HSE predicts that a neutral Te-on-Cd antisite (Te_Cd) (site 3 of 7) in Cd7ZnSeTe7 (No. 160) (48-atom host supercell, chemical potentials taken from the elemental phases) (remark: doubtful: it includes the strain energy of another functional's geometry) has an energy of formation of 2.68 eV.
HSE predicts that a neutral Nb-on-Ta antisite (Nb_Ta) (next to 8 W) in ordered Ta0.75Nb0.25W2 (No. 156) (36-atom host supercell, chemical potentials taken from the elemental phases) (remark: doubtful: it includes the strain energy of another functional's geometry) has an energy of formation of 0.08 eV.